DFT results

transition-state theory on optB88-vdW//r²SCAN+rVV10 (no better than guessing on published processes) run on bare Ru(0001) versus methylated amorphous SiO2 (a model of SiOCH), with 2.8 Si-CH3 and 1.4 OH per nm², initial uptake of tricarbonyl(trimethylenemethane)ruthenium after the inhibitor 1,2,4-triazole (100 Pa; a full layer wherever it stays), precursor at 10 Pa (remark: r2SCAN+rVV10 missed its lab check on sticking probabilities; first steps on ideal surfaces, not a film's selectivity; one patch of a glass that a learned potential made; the limits are for a further step that takes 1 s or no time; the slab may have a lower form; this approach missed its lab check on selectivity; uptake on Ru(0001) may be too high; uptake on SiOCH may be too low) finished: minimum log10 ratio of the uptake rate on Ru(0001) to that on SiOCH at 250 °C = -0.6, minimum log10 ratio of the uptake rate on Ru(0001) to that on SiOCH at 350 °C = -2.5, upper bound of log_10(r_Ru(0001)/r_SiOCH), r = uptake rate, at 250 °C = 1.1, upper bound of log_10(r_Ru(0001)/r_SiOCH), r = uptake rate, at 350 °C = 3.3